Computed values

## Mg2Cu2PAs [P-6m2]
rSCAN results
volume per atom: 16.3 Å^3/atom

## C15 CaNi2 [Fd-3m]
PBEsol results
volume per atom: 14.7 Å^3/atom

## orthorhombic La<sub>6</sub>Zn<sub>4</sub>CdSi [Cmmm]
r2SCAN+SOC results
DOS near E<sub>F</sub> (about ±0.4 eV): 0.833 states/eV per atom

## monoclinic PbSbF<sub>5</sub> [Cc]
r2SCAN+rVV10 results
remark: doubtful: it includes the strain energy of another functional's geometry
ΔH<sub>f</sub>: -2.59 eV per atom

## Pt4CoNiCu8 [P2/m]
PBEsol results
volume per atom: 12.6 Å^3/atom

## TiV4W [F-43m]
HSE06 results
remark: without LO-TO splitting
highest phonon wavenumber at q = 0 (without LO–TO splitting): 354 cm^-1

## cubic K<sub>2</sub>SnCl<sub>6</sub> [Fm-3m]
PBEsol results
lattice parameter a: 9.920 Å
mass density: 2.787 g/cm^3
average nearest-neighbor distance: 2.675 Å
shortest Sn nearest-neighbour distance: 2.438 Å
maximum distance from Sn to its first-shell neighbors: 2.438 Å
experiment: a = 9.98 Å (K2PtCl6 type), density = 2.71 g/cm³ (cubic)

## monoclinic FePd<sub>4</sub>Mn<sub>4</sub> [C2/m]
PET-OMat-S (machine-learned potential) results
remark: not the ground state
ΔH<sub>f</sub>: -0.06 eV per atom